Simulation summary

Crystal	Symmetry	Case	Method	Remark	Surface energy per unit area [J/m^2]
(010) Fe1 Ga3 Mg2 surface	Cmcm, no. 63	8.5 Å film	optPBE-vdW	doubtful: it includes the strain energy of another functional's geometry	1.29
(100) zinc diarsenide surface	P4$_3$2$_1$2, no. 96	8.0 Å film	HSE06	-	0.77
KRhF6	R-3	(11-20) surface, 3.7 Å film	r2SCAN	-	0.12
(11$\bar{2}$0) Cd1 Hg1 Se1 Te1 surface	R3m, no. 160	6.7 Å film	r2SCAN	-	0.23
(110) Hf4 Ru5 Y1 surface	P4/mmm, no. 123	9.1 Å film	PET-MAD-S 1.6 (machine-learned potential)	-	2.45
(100) Ni2 Pt1 Zr2 surface	P4/mbm, no. 127	10.3 Å film	HSE06	doubtful: it includes the strain energy of another functional's geometry	2.15
ScHfAu4	C2/m	(010) surface, 3.5 Å film	HSE06	doubtful: it includes the strain energy of another functional's geometry	1.66
(11$\bar{2}$0) As1 B2 In1 P2 surface	P3m1, no. 156	5.2 Å film	SCAN+rVV10	doubtful: it includes the strain energy of another functional's geometry	0.73
(110) S4 Sn1 Zr1 surface	Imma, no. 74	5.1 Å film	PBEsol	-	0.41
(311) Ba1 Bi3 surface	Pm$\bar{3}$m, no. 221	9.1 Å film	PET-OMAD-S (machine-learned potential)	-	0.39
(100) Co1 Fe1 Ni2 Pt4 surface	I4/mmm, no. 139	3.8 Å film	PBEsol	-	2.50
(10$\bar{1}$1) Cd2 Th1 surface	P6/mmm, no. 191	15.9 Å film	HSE06	doubtful: it includes the strain energy of another functional's geometry	0.92